Computed values

Formula  Space group  Case  Functional  Surface energy [J/m²]
CaMoO₄(010) surface  C2/m  outermost layer 2 O (out of 6 O), subsurface Ca, a half-occupied layer of Mo, 4 O (out of 6 O) and Ca₂Mo₂O₄  r2SCAN  0.37
DyPd₂Si₂(103) surface  I4/mmm  outermost layer Pd, subsurface Si  r2SCAN  1.39